(100)-oriented rock salt NdSb surface by r²SCAN => surface energy 0.58 J/m2
(01$\bar{1}$2)-oriented SnIn$_{2}$MgO$_{6}$ surface (R3, #146) by r²SCAN => surface energy 1.43 J/m2
(010)-oriented RuHg$_{7}$Cs$_{8}$H$_{8}$F$_{48}$ surface (P1, #1) by r²SCAN (remark: perhaps lowered by a distortion) => surface energy 0.19 J/m2
(101)-oriented calcium ferrite-type Al$_{2}$CaO$_{4}$ surface by r²SCAN+rVV10 => surface energy 1.96 J/m2